PBE+D3(BJ) gives MgP₂TiS₆ (C2) (remark: not the ground state) a mean first-shell distance at the S site of 2.062 Å.

DFT-r2SCAN gives Cd₅ZnS₆ (C2/m) a mean first-shell distance at the S site of 2.684 Å.

PBE+D3(BJ) predicts that BiSbS₃ (C2/m) has a mean first-shell distance at the S site of 2.765 Å.

DFT-r2SCAN predicts that Bi5Sb3S12 (Pm) has a mean first-shell distance at the S site of 2.773 Å.

DFT-PBEsol gives ScRh6C2S2 (Pm) a mean first-shell distance at the S site of 2.312 Å.

DFT-PBEsol gives In2GaAlS6 (Cm) a mean first-shell distance at the S site of 2.642 Å.

DFT-PBEsol gives HfS₂ (hafnium(IV) sulfide) (P2₁/c) a mean first-shell distance at the S site of 2.580 Å.